First-principles data

Task: estimate the r2SCAN meta-GGA result for the (10-11) surface of IrO3 (R-3c).
Answer: γ_surf 1.19 J/m^2

Q: What does r2SCAN+D4 give for the (01-13) surface plane of Li4Ag2Te3 (No. 164)?
A: The γ_surf is 0.37 J/m^2.

Q: What does HSE06 hybrid DFT give for HfZr2N4 (No. 12)?
A: The average volume per atom is 12.0 Å³/atom.

Q: What does r2SCAN meta-GGA give for the (100) surface of Sr5Ge2N6 (C2/c)?
A: The γ_surf is 0.78 J/m^2.